Calculations on the dissociation of adsorbed NH3 into adsorbed NH2 and H on (CH3)3CN-precovered Mo(110) (2.9 (CH3)3CN per nm²) (1.75 nm² surface supercell) with rev-vdW-DF2 (remark: this method missed its lab check on clean surfaces' barriers; any barrier to entering the layer is left out) yield a transition-state energy relative to the gas-phase reactant of -0.16 eV.